[ωB97X-D3(BJ)] gas-phase oxidative addition Mo(EtCp)2 + SiH4 → MoH(EtCp)2(SiH3): transition-state entropy at 298 K and 1 bar (relative to the separated reactants, triplet path) = -159.8 J/(mol K), zero-point contribution to the transition-state enthalpy (relative to the separated reactants, triplet path) = 7.0 kJ/mol
[ωB97X-D3(BJ)] gas-phase silylation Cu(dmap)2 + SiHCl3 → Cu(SiCl3)(dmap) + Hdmap, Hdmap: 1-dimethylamino-2-propanol, dmap: 1-dimethylamino-2-propoxide: transition-state entropy at 298 K and 1 bar (relative to the separated reactants, doublet path, step 2 of 2) = -188.8 J/(mol K), zero-point contribution to the transition-state enthalpy (relative to the separated reactants, doublet path, step 2 of 2) = 11.8 kJ/mol
[ωB97X-D3(BJ) (ωB97X-V for some structures)] the gas-phase ligand exchange Co(CH2CHCH2)(CO)3 + BCl3 → CoCl(CO)3 + BCl2CH2CHCH2: ΔSTS (298 K, 1 bar, singlet, step 2 of 2, vs. separated reactants) = -174.8 J/(mol K), ZPE(TS) − ΣZPE(separated reactants) for step 2 of 2 on the singlet path = 2.9 kJ/mol
[ωB97X-D3(BJ)] gas-phase protolysis Ru(CH2CHCH2)2(cod) + HI → Ru(CH2CHCH2)(cod)I + CH3CHCH2, cod: 1,5-cyclooctadiene: ΔSTS (298 K, 1 bar, singlet, step 1 of 2, vs. separated reactants) = -144.9 J/(mol K), ZPE(TS) − ΣZPE(separated reactants) for step 1 of 2 on the singlet path = 2.8 kJ/mol
[ωB97X-D3(BJ)] the gas-phase protolysis PtF6 + CH3OH → Pt(CH3O)F5 + HF: triplet-path TS entropy, step 2 of 2, at 298 K and 1 bar with respect to infinitely separated reactants = -117.4 J/(mol K), ΔZPE‡ (triplet path, step 2 of 2, relative to separated reactants) = -8.3 kJ/mol
[ωB97X-D3(BJ)] gas-phase ligand-exchange reaction SnCl₂ + SiF₄ → SnClF + SiClF₃: ΔSTS (298 K, 1 bar, singlet, step 2 of 2, vs. separated reactants) = -149.1 J/(mol K), ZPE(TS) − ΣZPE(separated reactants) for step 2 of 2 on the singlet path = 0.3 kJ/mol
[ωB97X-D3(BJ)] gas-phase reaction Ir(Me-amd)(CO) + CH₄ → IrH(Me-amd)(CH₃)(CO), Me-amd: N,N'-dimethylacetamidinate: ΔSTS (298 K, 1 bar, singlet, step 2 of 2, vs. separated reactants) = -145.2 J/(mol K), ZPE(TS) − ΣZPE(separated reactants) for step 2 of 2 on the singlet path = -1.2 kJ/mol